First-principles data

Within PET-OMat-S (machine-learned potential), Ba3NAs in Pm-3m (remark: without LO-TO splitting) is found to have a highest zone-center phonon of 116 cm⁻¹.